First-principles data

Crystal & System & Functional & r‡(C–H) for the reacting atoms [Å] & r‡(H–Ru) for the reacting atoms [Å] & r‡(C–Ru) for the reacting atoms [Å] \\
\hline
clean Ru(0001) surface & reaction Ru(EtCp)2 → C14H17Ru* + H* (by C-H scission; Ru(EtCp)2 = bis(ethylcyclopentadienyl)ruthenium) at a full inhibitor layer of 1,3-dimethylimidazol-2-ylidene (bound by IMe → C5H7N2* + ½ H2; 3.8 per nm²), 1.57 nm² periodic slab model & r²SCAN+rVV10 & 1.69 & 1.73 & 2.42 \\